Calculated properties

compound, symmetry, system, theory, remark, A_iso(¹¹⁵In) [MHz], "axial component of the ¹¹⁵In hyperfine tensor, (A∥ − a_iso)/2 [MHz]"
InGaZnO₄, #10, "Tc dopant on a Ga site, Ga and Zn ordered in rows, charge +2, spin 1, about Cs symmetry, nucleus: In with 6 O at 2.15 to 2.31 Å, 3.67 Å from the atom with the most spin", r2SCAN on HSE06 geometries, the isotropic part lacks core polarization, 20.7, 2.00
bixbyite In2O3, Ia-3, "Al on In's site, charge +1, spin 1/2, on the In site with 6 O at a mean 2.19 Å, about C2 symmetry, nucleus: In with 5 O at 2.11 to 2.19 Å, 2.53 Å from the atom with the most spin, mean of 2 alike", PBEsol on HSE06 geometries, the isotropic part lacks core polarization, -85.1, 3.36